Crystal	Space group	Case	Functional	Calculated band gap [eV]
monoclinic MgY2GeO6	P21/c	-	DFT-HSE06	6.72
L12 CrPt3	Pm-3m	-	DFT-PBE	0.00
Mg3CuAu2Al3	P-62m	-	DFT-r2SCAN	0.00
tetragonal NaCuO (sodium copper oxide)	I4/mmm	-	DFT-r2SCAN	1.67
LaHS	P63/mmc	-	DD-r2SCANH with spin-orbit coupling	3.53
hexagonal Mn5Ge3N	P63/mcm	-	DFT-r2SCAN	0.00
orthorhombic Mn4CsAsSe3	Amm2	-	DFT-HSE06	2.48
cubic HfVF6 (hafnium vanadium fluoride)	Fm-3m	-	DFT-HSE06	3.87
Hg3Re2O8	P-1	no spin	r2SCAN+rVV10	2.24
rhombohedral LiMg2HgF6 (lithium magnesium mercury fluoride)	R-3	-	DFT-HSE06	4.55
orthorhombic SiONH	Ima2	-	DFT-PBE	4.45
tetragonal cesium tetrabromothallate(III) (CsTlBr4)	I41/a	-	DFT-HSE06	3.08